crystal; symmetry; system; theory; remark; result
tetragonal ordered Hf₀.₅Zr₀.₅N; P4/mmm; -; PET-MAD-S 1.6 (machine-learned potential); -; "VRH shear modulus G 129.2 GPa; Hill-averaged Young's modulus 323.8 GPa; elastic modulus C11 378.4 GPa; elastic modulus C12 198.8 GPa; elastic modulus C13 76.29 GPa; elastic modulus C33 506.6 GPa"
VCr3B3C; Amm2; (010) surface, 7.3 Å film; LDA; doubtful; electronic DOS in a window of about ±0.2 eV centered on the Fermi energy 0.828 states/eV per atom
tetragonal Al₃As₂Sb; I-4m2; -; r2SCAN; -; "lattice constant a 4.136 angstrom; lattice parameter c 17.51 angstrom"
monoclinic Nb₂WMoS₈; Cm; -; vdW-DF2; doubtful: it includes the strain energy of another functional's geometry; formation energy per atom -0.97 eV/atom